DFT results

| Compound | Space group | Case | Functional | Result | measured |
|---|---|---|---|---|---|
| Pb₂SnTiO₆ | Pmm2, no. 25 | +6.75% shear strain between [100] and [010] | PBE | mean distance to the closest neighbouring atom 2.043 Å; distance from tin to the closest atom in its first coordination shell 1.965 Å; maximum first-shell Sn–neighbour separation r_max 2.079 Å | - |
| CuAuO₂ | R-3m, no. 166 | on the lattice of CuScO2 | PBEsol | mean distance to the closest neighbouring atom 1.861 Å; average nearest-neighbor distance at the 6-coordinate Au site 2.135 Å | - |
| ordered Ge₀.₈Si₀.₂ | Imma, no. 74 | -3% biaxial strain in the (001) plane | PET-OMat-S (machine-learned potential) | volume per atom 22.2 A^3/atom | - |
| ordered InTe₀.₅S₀.₅ | Ima2, no. 46 | - | WC | calculated energy band gap 0.00 eV | - |
| zinc-blende InSb | - | - | r2SCAN | H_V (empirical estimate) 3.408 GPa; longitudinal sound velocity v_l (polycrystalline) 3.636 km/s; polycrystalline shear wave velocity 2.012 km/s; θ_D from the mean sound velocity 203.6 K | Vickers hardness 220 kgf/mm² (sphalerite, square pyramid, H50), longitudinal speed of sound 3.7 km/s, transverse speed of sound 1.91 km/s (293 K), Debye temperature 203 K (zincblende, 300 K) |
| HfTiN | Cmmm | +3.6% uniaxial strain along [001], other dimensions held | PBEsol | density of states within about 0.2 eV of the Fermi energy 0.482 states/eV per atom; strain energy 21.94 meV/atom; axial stress under uniaxial loading (tensile positive) 13.93 GPa | - |
| Bi2Sb4Se2Te7 | C2/m | +0.8% uniaxial strain along [010] | optB88-vdW | calculated energy band gap 0.00 eV | - |
| ordered Mg₀.₅Zn₀.₅O | P3m1, no. 156 | at 5 GPa | PBE+D3 | volume per atom 11.7 A^3/atom | - |